Simulation summary

Crystal  Case  Method  Remark  Result
amorphous In-Ga-Zn oxide (In:Ga:Zn = 1:1:2)  Zn atom (bonded to 5 O; to 4 O without the defect; 2.51 Å from the defect) at interstitial H (charge +1; as a hydroxyl; nearest metals In at 2.5 Å, Zn at 2.5 Å, Zn at 2.5 Å, Ga at 2.9 Å and In at 3.2 Å)  DFT-r2SCAN  such values missed their lab check; a learned potential made the glass  C_Q (e²qQ/h) of ⁶⁷Zn -19.4 MHz; quadrupolar asymmetry 0.89
amorphous InGaZnO4  Zn atom (bonded to 4 O at 1.93 to 2.07 Å), defect-free, quenched sample 8  LAK on r2SCAN geometries  such values missed their lab check; a learned potential made the glass  C_Q (e²qQ/h) of ⁶⁷Zn 18.8 MHz
amorphous indium gallium zinc oxide with an atomic ratio of In:Ga:Zn = 5:1:6  Zn atom (bonded to 4 O; 3.96 Å from the defect) at an O vacancy (charge 0; the missing O was bonded to 1 In, 1 Ga and 1 Zn; nearest metals Ga at 1.5 Å, Zn at 1.7 Å, In at 2.4 Å, Zn at 3.2 Å and In at 3.7 Å)  LAK on r2SCAN geometries  such values missed their lab check; a learned potential made the glass  C_Q (e²qQ/h) of ⁶⁷Zn -19.4 MHz
amorphous In-Zn oxide (In:Zn = 1:2)  Zn atom (bonded to 4 O; 4.00 Å from the defect) at interstitial H (charge -1; as H on metal; nearest metals In at 1.9 Å, In at 1.9 Å, In at 3.1 Å, Zn at 3.1 Å and Zn at 3.2 Å)  DFT-r2SCAN  such values missed their lab check; a learned potential made the glass; usually not the lowest form at this charge  C_Q (e²qQ/h) of ⁶⁷Zn -15.2 MHz; quadrupolar asymmetry 0.26
amorphous InZnO_x (In/Zn = 1/3)  Zn atom (bonded to 4 O; 3.39 Å from the defect) at an O vacancy holding two H (charge +2; as one H on metal and a hydroxyl; the missing O was bonded to 1 In and 3 Zn; nearest metals Zn at 2.0 Å, Zn at 2.3 Å, Zn at 2.4 Å, In at 2.4 Å and Zn at 3.2 Å)  DFT-r2SCAN  such values missed their lab check; a learned potential made the glass  C_Q (e²qQ/h) of ⁶⁷Zn 39.1 MHz; quadrupolar asymmetry 0.26
amorphous indium gallium zinc oxide with an atomic ratio of In:Ga:Zn = 1:1:4  Zn atom (bonded to 4 O; 3.75 Å from the defect) at an O vacancy (charge 0; the missing O was bonded to 4 Zn; nearest metals Zn at 1.7 Å, Zn at 1.9 Å, Zn at 1.9 Å, Zn at 3.0 Å and In at 3.4 Å)  LAK on r2SCAN geometries  such values missed their lab check; a learned potential made the glass  C_Q (e²qQ/h) of ⁶⁷Zn 18.9 MHz
amorphous InZnO_x (In/Zn = 1/1)  Zn atom (bonded to 4 O at 1.87 to 2.19 Å), no defects, quench #1  r2SCAN with semicore states  such values missed their lab check; a learned potential made the glass  C_Q (e²qQ/h) of ⁶⁷Zn -34.6 MHz
amorphous indium gallium zinc oxide with an atomic ratio of In:Ga:Zn = 1:3:6  Zn atom (bonded to 5 O; 3.54 Å from the defect) at an O vacancy (charge 0; the missing O was bonded to 1 In, 1 Ga and 2 Zn; nearest metals Ga at 1.7 Å, Zn at 1.7 Å, Zn at 1.9 Å, In at 2.8 Å and Ga at 3.5 Å)  HSE06 on r2SCAN geometries  such values missed their lab check; a learned potential made the glass  C_Q (e²qQ/h) of ⁶⁷Zn -14.7 MHz
amorphous indium gallium zinc oxide with an atomic ratio of In:Ga:Zn = 3:1:2  Zn atom (bonded to 4 O at 1.91 to 2.05 Å), no defects, quench #4  LAK on r2SCAN geometries  such values missed their lab check; a learned potential made the glass  C_Q (e²qQ/h) of ⁶⁷Zn -18.4 MHz
amorphous indium gallium zinc oxide with an atomic ratio of In:Ga:Zn = 3:1:1  Zn atom (bonded to 4 O; 2.57 Å from the defect) at an O vacancy holding one H (charge +1; as H on metal; the missing O was bonded to 2 In, 1 Ga and 1 Zn; nearest metals Ga at 1.9 Å, In at 2.4 Å, In at 2.5 Å, Zn at 2.6 Å and In at 3.4 Å)  LAK on r2SCAN geometries  such values missed their lab check; a learned potential made the glass  C_Q (e²qQ/h) of ⁶⁷Zn -29.5 MHz
amorphous indium gallium zinc oxide with an atomic ratio of In:Ga:Zn = 4:2:3  Zn atom (bonded to 4 O at 1.93 to 2.00 Å) (the lower in coupling of 2 such), no defects, quench #3  r2SCAN with semicore states  such values missed their lab check; a learned potential made the glass  C_Q (e²qQ/h) of ⁶⁷Zn -10.2 MHz
amorphous indium gallium zinc oxide with an atomic ratio of In:Ga:Zn = 5:1:3  Zn atom (bonded to 5 O; 3.35 Å from the defect) at interstitial H (charge -1; as H on metal; nearest metals In at 1.8 Å, In at 2.1 Å, Zn at 2.3 Å, In at 3.2 Å and In at 3.3 Å)  HSE06 on r2SCAN geometries  such values missed their lab check; a learned potential made the glass; usually not the lowest form at this charge; includes a lasting rearrangement of the glass  C_Q (e²qQ/h) of ⁶⁷Zn 10.2 MHz
amorphous indium gallium zinc oxide with an atomic ratio of In:Ga:Zn = 1:3:2  Zn atom (bonded to 4 O at 1.92 to 2.03 Å), no defects, quench #2  LAK on r2SCAN geometries  such values missed their lab check; a learned potential made the glass  C_Q (e²qQ/h) of ⁶⁷Zn 24.8 MHz
amorphous In-Zn oxide (In:Zn = 1:5)  Zn atom (bonded to 4 O at 1.93 to 2.13 Å), defect-free, quenched sample 1  HSE06 on r2SCAN geometries  such values missed their lab check; a learned potential made the glass  C_Q (e²qQ/h) of ⁶⁷Zn -21.6 MHz
amorphous GaZnO_x (Ga/Zn = 1/2)  Zn atom (bonded to 4 O; 3.01 Å from the defect) at interstitial H (charge -1; as a hydroxyl; nearest metals Ga at 2.4 Å, Zn at 2.5 Å, Zn at 2.5 Å, Zn at 2.6 Å and Zn at 3.0 Å)  HSE06 on r2SCAN geometries  such values missed their lab check; a learned potential made the glass; it may ionize in a larger cell; metals trap two of the electrons, and in HSE06 such forms are almost never as stable as charge +1  C_Q (e²qQ/h) of ⁶⁷Zn -9.2 MHz
amorphous indium gallium zinc oxide with an atomic ratio of In:Ga:Zn = 2:1:2  Zn atom (bonded to 5 O; to 4 O without the defect; 3.31 Å from the defect) at an O vacancy holding one H (charge -1; as H on metal; the missing O was bonded to 1 In, 1 Ga and 2 Zn; nearest metals Ga at 1.5 Å, In at 1.9 Å, Zn at 2.2 Å, In at 3.0 Å and In at 3.6 Å)  LAK on r2SCAN geometries  such values missed their lab check; a learned potential made the glass; metals trap two of the electrons, and in HSE06 such forms are almost never as stable as charge +1; the sign means little, as η is near 1  C_Q (e²qQ/h) of ⁶⁷Zn -5.9 MHz
amorphous GaZnO_x (Ga/Zn = 1/5)  Zn atom (bonded to 4 O; 2.86 Å from the defect) at an O vacancy holding two H (charge 0; as two H on metals; the missing O was bonded to 2 Ga and 1 Zn; nearest metals Ga at 1.7 Å, Zn at 1.9 Å, Ga at 2.9 Å, Zn at 3.4 Å and Zn at 3.6 Å)  LAK on r2SCAN geometries  such values missed their lab check; a learned potential made the glass; includes a lasting rearrangement of the glass  C_Q (e²qQ/h) of ⁶⁷Zn 19.0 MHz
amorphous indium gallium zinc oxide with an atomic ratio of In:Ga:Zn = 2:1:1  Zn atom (bonded to 5 O; to 4 O without the defect; 2.56 Å from the defect) at interstitial H (charge -1; as a hydroxyl; nearest metals Zn at 2.5 Å, Zn at 2.6 Å, Ga at 2.7 Å, In at 2.8 Å and Ga at 3.0 Å)  DFT-r2SCAN  such values missed their lab check; a learned potential made the glass; the structure isn't a minimum in HSE06; metals trap two of the electrons, and in HSE06 such forms are almost never as stable as charge +1; includes a lasting rearrangement of the glass  C_Q (e²qQ/h) of ⁶⁷Zn -21.3 MHz; quadrupolar asymmetry 0.55